Calculated properties

Crystal & System & Functional & Remark & Thermochemical reaction threshold ΔE(0 K) [eV] \\
\hline
gas-phase dissociative ionization e⁻ + NiCl2(NHMe2) → NiCl2⁺ + HNMe2 + 2 e⁻ & - & B2GP-PLYP-D3(BJ)//ωB97X-D3(BJ) & not checked against measurements; a ground state's spin is unsure & 12.94 \\
the gas-phase ion-pair formation e⁻ + SOF → SF⁺ + O⁻ + e⁻ & - & CCSD(T)//ωB97X-D3(BJ) & not checked against measurements & 14.02 \\
gas-phase dissociative electron attachment e⁻ + GeH2Et2 → GeHEt2⁻ + H & - & PBE0-D3(BJ)//ωB97X-D3(BJ) & not checked against measurements & 2.23 \\
gas-phase negative ion formation via e⁻ + CBr2I2 → CBrI2 + Br⁻ & - & CCSD(T)//ωB97X-D3(BJ) & not checked against measurements & -1.08 \\
dissociative ionization of gas-phase (CF3)2C=CH2 by electron impact to give F⁺ + CF3C(CF2)CH2 + 2e⁻ & parent molecule: hexafluoroisobutene & PBE0-D3(BJ)//ωB97X-D3(BJ) & - & 22.05 \\
the gas-phase dissociative ionization e⁻ + NiCl(NH2) → NiCl + NH2⁺ + 2 e⁻ & - & ωB97M-V//ωB97X-D3(BJ) & not checked against measurements; an electronic state is unsure & 14.15 \\
the gas-phase dissociative electron attachment e⁻ + Al(OEt)3 → Al(OEt)2⁻ + OEt & - & B2GP-PLYP-D3(BJ)//ωB97X-D3(BJ) & not checked against measurements; a structure keeps a stray imaginary mode & 3.49 \\
dissociative ionization of gaseous GaHFCl into GaHCl + F⁺ + 2 e⁻ by electron impact & - & CCSD(T)//ωB97X-D3(BJ) & not checked against measurements & 22.85 \\
the gas-phase dissociative ionization e⁻ + GeF(NH2)3 → Ge(NH2)3 + F⁺ + 2 e⁻ & - & PBE0-D3(BJ)//ωB97X-D3(BJ) & not checked against measurements & 22.86 \\
gas-phase dissociative ionization e⁻ + i-C4H10 → iPr⁺ + CH3 + 2 e⁻ & parent molecule: isobutane & PBE0-D3(BJ)//ωB97X-D3(BJ) & - & 10.92 \\
gas-phase ion-pair formation e⁻ + Si(OH)2(OMe)2 → Si(OH)(OMe)2⁺ + OH⁻ + e⁻ & - & PBE0-D3(BJ)//ωB97X-D3(BJ) & not checked against measurements & 10.42 \\
the gas-phase dissociative ionization e⁻ + RuO2(OH)2 → RuO2(OH) + OH⁺ + 2 e⁻ & - & r2SCAN-D4//ωB97X-D3(BJ) & not checked against measurements & 16.01 \\
gas-phase dissociative ionization e⁻ + Mo(PMe3) → Mo + PMe3⁺ + 2 e⁻ & - & PBE0-D3(BJ)//ωB97X-D3(BJ) & not checked against measurements; a ground state's spin is unsure & 8.08 \\
electron-attachment-induced fragmentation of vapor-phase ReI2 into ReI⁻ and neutral I & - & r2SCAN-D4//ωB97X-D3(BJ) & not checked against measurements & 1.80 \\
electron-induced dipolar dissociation of gaseous C2F3Br into CFBr⁺ and CF2⁻ & parent molecule: bromotrifluoroethylene & r2SCAN-D4//ωB97X-D3(BJ) & not checked against measurements & 12.90 \\
the gas-phase dissociative electron attachment e⁻ + CH2Ph → C7H6⁻ (SMILES [CH]c1ccccc1) + H & parent molecule: benzyl radical & ωB97M-V//ωB97X-D3(BJ) & not checked against measurements & 3.52 \\
gas-phase dissociative electron attachment e⁻ + CrO2HEt → CrO2H + C2H5⁻ & - & r2SCAN-D4//ωB97X-D3(BJ) & not checked against measurements; the double hybrid and the other functionals disagree & 2.91 \\
gas-phase dissociative electron attachment e⁻ + Sc(MeCp)3 → Sc(MeCp)2 + MeCp⁻ & - & PBE0-D3(BJ)//ωB97X-D3(BJ) & not checked against measurements & 1.34 \\
gas-phase dissociative electron attachment e⁻ + Mo(O)EtCl → Mo(O)Et⁻ + Cl & - & r2SCAN-D4//ωB97X-D3(BJ) & not checked against measurements; a ground state's spin is unsure & 3.78 \\
the gas-phase dissociative electron attachment e⁻ + CH2FCH=CH2 → allyl⁻ + F & parent molecule: 3-fluoropropene, allyl: allyl radical & PBE0-D3(BJ)//ωB97X-D3(BJ) & not checked against measurements & 3.60 \\
dissociative electron ionisation of an isolated SbCl molecule into Sb⁺, neutral Cl and 2 outgoing electrons & - & B2GP-PLYP-D3(BJ)//ωB97X-D3(BJ) & not checked against measurements; an atom's spin-orbit lowering may be too small & 11.68 \\
gas-phase dissociative electron attachment e⁻ + ZnH(OiPr) → Zn(OiPr) + H⁻ & - & B2GP-PLYP-D3(BJ)//ωB97X-D3(BJ) & not checked against measurements & 2.83 \\
gas-phase dissociative electron attachment e⁻ + HfF3(NMe2) → HfF2(NMe2) + F⁻ & - & CCSD(T)//ωB97X-D3(BJ) & not checked against measurements & 3.55 \\
gas-phase DEA channel GeH2(PH3) + e⁻ → GeH2⁻ + PH3 & - & PBE0-D3(BJ)//ωB97X-D3(BJ) & not checked against measurements & -0.17 \\